Calculated properties

When electrons in HgAl2Se4 (Fd-3m) is calculated with HSE06+SOC, the 300 K Seebeck coefficient when doped to 1e+18 carriers per cubic centimeter is -182 μV K⁻¹ and the 300 K Seebeck coefficient when doped to 1e+19 carriers per cubic centimeter is -56 μV K⁻¹.